Simulation summary

With DFT (PBE), we obtain for ordered HfGe0.5Si0.5O4 (Pmmm) an E_f of -2.64 eV per atom.